Simulation summary

reaction Rh(MeCp)(chd)* + O* → Rh(chd)* + cyclo[C(CH3)(O)CHCHCHCH]* on Rh(100), chd: 1,3-cyclohexadiene | harmonic transition-state theory on rev-vdW-DF2 (remark: this method missed its lab check on barriers; the path may rise further; only an estimate, as no saddle converged) | base-10 logarithm of the per-site reverse rate constant in s⁻¹ at 300 °C and unit coverages -8.6
HCOOH* decomposition to CHOH* and O* on the (211) face of iridium carrying 1.6 acetylacetonate groups per square nanometer, 1.82 nm² cell, acac: acetylacetonate | harmonic transition-state theory on RPBE//rev-vdW-DF2 (remark: the layer has a lower arrangement that the search missed; counts from the reactant's rearranged layer; the top may be too high, as its layer is in a higher form than the reactant's; the search may have missed a lower arrangement of the layer) | base-10 logarithm of the per-site reverse rate constant in s⁻¹ at 300 °C and unit coverages -0.3
acac dissociation from adsorbed Al(acac)I2 to AlI2* + acac* on Al-terminated NiAl(100), acac: acetylacetonate | harmonic transition-state theory on rev-vdW-DF2 (remark: this method missed its lab check on barriers; an adsorbate has partly split; a lower path, on which other bonds change too, may exist; only an estimate, as no saddle converged) | base-10 logarithm of the per-site reverse rate constant in s⁻¹ at 300 °C and unit coverages 7.1
reaction of adsorbed NH3 with adsorbed F to give adsorbed NH2 and adsorbed HF on Mo(321) pre-covered with 10.8 F atoms per nm², in-plane cell area 1.11 nm² | harmonic transition-state theory on rev-vdW-DF2 (remark: this method missed its lab check on clean surfaces' barriers) | base-10 logarithm of the per-site reverse rate constant in s⁻¹ at 300 °C and unit coverages 8.5
the reaction SiH3SiH2SiH2* → SiH2SiH2* + SiH3* on Ni/Si-terminated NiSi(010) (axes b < a < c) | harmonic transition-state theory on rev-vdW-DF2 (remark: this method missed its lab check on barriers; a pose with a barely broken bond is lower) | base-10 logarithm of the per-site reverse rate constant in s⁻¹ at 300 °C and unit coverages 5.2
reaction CH3CH2I* → C2H5* + I* on Ru(0001) precovered with 4.9 C2H5 per nm², in-plane cell area 1.02 nm² | harmonic transition-state theory on RPBE//rev-vdW-DF2 (remark: the layer has a lower arrangement that the search missed; the program warned about an electronic state; the search may have missed a lower arrangement of the layer) | base-10 logarithm of the per-site reverse rate constant in s⁻¹ at 300 °C and unit coverages -0.4